DFT results

At the full matrix elements in PBEsol, on HSE06's bands level, WB2Se3S (P3m1) (carriers: holes) shows a full-matrix-element hole mobility of 820 cm²/Vs.